trigonal KIrTe₂ (P3̄m1) / DFT (PBEsol) (remark: doubtful) / static dielectric constant κ 14.2